intermetallic Ta5Pd(0 1 0) surface (Cmmm, #65) (13.5 Å thick film) was studied in DFT (r2SCAN), where its WF equals 4.66 eV.

BaSrTiRuO6 (F-43m) was studied in r2SCAN+D3(BJ)-ATM, where its average DOS within approximately ±0.4 eV of the Fermi level equals 0.212 states/eV per atom, its spin polarization near EF equals -97.36 % and its maximum local spin moment equals 1.246 μ_B.

Within hybrid DFT (HSE06), the lithium barium rhenium nitride LiBa2ReN4 (P21/m, #11) is found to have a computed largest eigenvalue gap in the neighborhood of the Fermi level of 2.883 eV and a computed HOMO-LUMO energy gap ΔEHL of 2.883 eV.

A (11-20)-oriented surface of uranium copper phosphide UCu2P2 (P-3m1, #164) (3.8 Å thick film) was studied in PBEsol+D3(BJ)-ATM, where its net spin moment equals 0.41 μ_B/atom.